With r2SCAN+rVV10, we obtain for a 4-atom palladium cluster supported on β-Si3N4(10-10) bearing 4.5 NH2 and 4.5 NH per square nanometre (putative global minimum, unreacted with the surface) (remark: this method missed its lab check; this method wrongly makes the bulk metal magnetic) an energy per atom relative to the bulk metal of 1.75 eV.